Computed values

MACE-MPA-0 (machine-learned potential) run on Ni2Cu3Ag3Al2 in #6 finished: E_f = 0.08 eV per atom
vdW-DF-cx run on MgSc2B6 in #191, (10-10) slab, 18.6 Å thick layer finished: electron work function = 3.84 eV